crystal & symmetry & case & method & remark & result \\
\hline
beta-Si3N4 & P63/m & As on Si's site, charge +1, atom: N with 2 Si at 1.76 Å and 1 As at 1.78 Å, 1.8 Å from the defect & PBEsol ΔSCF on r2SCAN geometries & such values missed their lab check & ΔE$_{B}$(N 1s) relative to the same site in the perfect lattice 1.24 eV; N 1s binding energy minus its site-averaged value in the defect-free lattice 1.34 eV \\
amorphous HfO2 with 6.7 OH per nm² & - & H2O adsorbed on a full inhibitor layer of 3-hexyne (bound by hexyne + H* → C6H11*; 2.5 per nm²), 1.19 nm² cell & rev-vdW-DF2//r2SCAN+rVV10 & r2SCAN+rVV10 missed its lab check on layers' densities and losses; one patch of a glass that a learned potential made & molecular E$_{ads}$, negative for exothermic adsorption -0.90 eV \\
intact In–O bond close to the interface between amorphous SiO$_{2}$ and the amorphous InGaZnO$_{4}$ beneath it (model 2) & - & 0.4 Å into the amorphous SiO2 from interface 1, total charge 0, reaction: In-O + H2O → In-OH + H-O & DFT-r2SCAN & one path at one site in one model; the bonds that change differ from those named; an end point may not be fully relaxed; the path dips below its end; the start differs between HSE06 and r2SCAN; only H's modes are counted, with one too many at the saddle; not checked against measurements & change in forward barrier height due to zero-point energy, for hydrogen -0.024 eV; zero-point vibrational energy (ZPVE) correction to the forward barrier height, deuterium case -0.017 eV; ZPE correction to the reverse activation energy (H) -0.022 eV; zero-point shift of the backward barrier, ²H -0.016 eV; reaction-energy shift from zero-point motion for ¹H -0.002 eV; zero-point energy correction to the reaction energy, with deuterium -0.001 eV \\
hydroxylated anatase TiO2(001), with 4.7 terminal OH per nm² & - & N atom (in C5H16NSi, which has no bond to the surface; bonded to H, 2 C and Si; donating an H bond to O) of reacted SiMe3(NMe2) (turned into C5H16NSi (with H from the slab, with no bond to the surface)), coverage 0.78 per nm² & r2SCAN ΔSCF on r2SCAN+rVV10 geometries & not checked against measurements; the real surface's full reconstruction is left out; other products may be lower & N 1s core-level shift relative to N bonded to 2 C and one Si in gas-phase SiMe3(NMe2) 2.87 eV; ΔBE_initial(N 1s) vs. N bonded to 2 C and Si in SiMe3(NMe2)(g) 3.94 eV; N 1s final-state shift relative to N bonded to 2 C and Si in gas-phase DMATMS -1.07 eV \\
NH$_{3}$ adsorbed on the N-terminated (10$\bar{1}$1) surface of ε-TaN & - & - & rev-vdW-DF2 & - & shortest N–Ta bond length between adsorbate and surface 2.28 angstrom; longest intra-adsorbate N-H bond length 1.03 angstrom \\
zinc blende Al0.67Sc0.33N with Gd on 8.33% of the cation sites & - & stress-free, one quasi-random Al28Sc16Gd4N48 cell & DFT (LDA) & not checked against measurements & energy difference from the wurtzite phase, E − E$_{wurtzite}$ 129.0 meV per formula unit \\
bare ruthenium(0001) & - & reaction HfCp(NMe2)3 → C11H22HfN3* + H* (by C-H scission; HfCp(NMe2)3 = (cyclopentadienyl)tris(dimethylamido)hafnium) at a full inhibitor layer of 1,2,4-triazole (bound by triazole → C2H3N3*; 3.8 per nm²), less one molecule per cell,, supercell area 1.57 nm², p$_{gas}$ = 10 Pa & transition-state theory on r2SCAN+rVV10 & not checked against measurements; with estimated vibrations & log₁₀ of the Arrhenius prefactor for the surface reaction starting from the adsorbed state, in s⁻¹, at 250 °C 8.4; log10(k/s⁻¹) from the adsorbed state at 250 °C 2.1 \\
amorphous InGaZnO4 with 6.9 OH per nm² & - & O atom (in HMoO3; bonded to Mo; accepting an H bond from O) of the adsorbed product of the step O-MoO2Cl* + H2O → O-MoO2(OH)* + HCl (earlier: MoO2Cl2 binds at O-H and loses Cl as HCl), coverage 0.86 per nm² & PBEsol ΔSCF on r2SCAN+rVV10 geometries & its lab check passed, but had no case like this; one small patch, and a learned potential made the glass; the surface is metastable, as it has a lower form; the product may have lower forms & E$_{B}$(O 1s) (adsorbate-free surface E$_{vac}$ = 0, calibrated to one experimental line) 536.03 eV; XPS chemical shift of O 1s from the substrate component 1.39 eV \\
gas-phase dissociative electron attachment e⁻ + SiEt(NMe2)3 → SiEt(NMe2)2⁻ + NMe2 & - & - & ωB97M-V//ωB97X-D3(BJ) & not checked against measurements & thermochemical threshold at 0 K 3.18 eV \\
homogeneous gas reaction in which SiCl(CH3)3 and AlCl3 swap ligands to yield SiCl2(CH3)2 and Al(CH3)Cl2 & - & - & transition-state theory with Eckart tunneling on ωB97M-V//ωB97X-D3(BJ) & not checked against measurements & log10 per-collision reaction probability (HPL, 100 °C) -23.5; log10 per-collision reaction probability (HPL, 200 °C) -19.8; log10 per-collision reaction probability (HPL, 300 °C) -17.4; log10 per-collision reaction probability (HPL, 400 °C) -15.6 \\
H at the coincidence interface of Ir(111) with N-terminated TiN(111) & - & one solute atom per 1.02 nm², matched at 16:13 surface cells, rotated by 13.9°, TiN strained by 0.8% and 0.8% & DFT-r2SCAN & not checked against measurements; an idealized interface, with no sites tried inside the TiN & segregation energy at the most stable site, relative to an interstitial site in bulk Ir (negative = favorable segregation) -1.16 eV \\
gaseous SbH2Et⁺ & - & doublet, cation of: ethyldihydridoantimony & ωB97X-D3(BJ) & - & antimony–hydrogen distance (centre to ligand) 1.677 angstrom; antimony–carbon distance (centre to ligand) 2.133 angstrom; C–Sb–H angle 109 °; angle H-Sb-H 104 ° \\